DFT results

cubic Laves phase ScCo$_{2}$, neutral Vac$_\text{Sc}$, supercell of 24 atoms, under scandium-rich conditions by BEEF-vdW -> ΔE$_{f}$ 2.63 eV
HfZr$_{3}$CN$_{3}$(110) slab (P4mm, #99), film thickness 4.6 Å by r²SCAN+SOC -> WF 2.44 eV